DFT results

OH-terminated m-HfO$_{2}$(-111) (terminal OH: 2.3 nm⁻², bridging OH: 2.3 nm⁻²), surface O atom (bonded to Hf, and to Hf of the adsorbate; level with the adsorbate-free surface's top heavy atom) beside the adsorbed product of the step O-H* + O-HfBr3* → (O)2HfBr2* + HBr (earlier: HfBr4 binds at O-H and loses Br as HBr), adsorbed at an areal density of 0.76/nm² / r²SCAN ΔSCF on r²SCAN+rVV10 geometries (remark: its lab check passed, but had no case like this; the product may have lower forms) / O 1s BE (vs. E$_{vac}$ of the adsorbate-free surface, one-point calibration to experiment): 534.62 eV / O 1s binding energy shift relative to the substrate peak: -0.58 eV / O 1s core-level shift excluding final-state screening, relative to the same line of the substrate: -0.63 eV / final-state (screening) contribution to the O 1s binding energy shift from the substrate line: 0.05 eV